First-principles data

We ran DFT-r2SCAN on trigonal ordered Cs0.5Na0.5Mn2P2 (P-3m1, No. 164) and found that its net moment is 0.0 μB per atom.
When rhombohedral NiC3Bi (R-3m, No. 166) is calculated with r2SCAN+rVV10 (remark: the magnetic order is undecided), the largest atomic moment is 0.26 μB, the magnetisation is 0.04 T, the size of the spin polarisation at Fermi level is 36 % and the lead of parallel spins over the best other order is 0.0 meV per magnetic atom.
When trigonal lithium hexafluoroferrate(III) (P-31c, No. 163) (bands: r2scan) is calculated with constrained RPA (on r2SCAN's bands without spin), the repulsion U in the frontier d bands by constrained RPA is 6.8 eV, the Hund's coupling J in the frontier d bands by constrained RPA is 0.55 eV, the ratio U/W of the frontier d bands by constrained RPA is 2.60 and the ratio of the cost of moving an electron between two ions to its orbitals' spread by hopping is 38.43.
When monoclinic YHfNbO6 (Pc, No. 7) is calculated with DFT-r2SCAN, the volume is 12 Å³ per atom.
When tetragonal Ti4Nb3Ga2 (I4/mmm, No. 139) is calculated with DFT-r2SCAN, the net moment is 0.0 μB per atom.
We ran DFT-PBE on monoclinic Na2Nb3B12 (C2/m, No. 12) and found that its energy of formation is -0.4 eV per atom.
When monoclinic FeOsO4 (P2/c, No. 13) is calculated with r2SCAN+U, the largest atomic moment is 3.86 μB, the magnetisation is 0.00 T and the lead of parallel spins over the best other order is -70 meV per magnetic atom.
When rhombohedral TiVMo2O6 (R3, No. 146) is calculated with r2SCAN+U+rVV10, the largest atomic moment is 2.01 μB, the magnetisation is 0.31 T and the lead of parallel spins over the best other order is -213.7 meV per magnetic atom.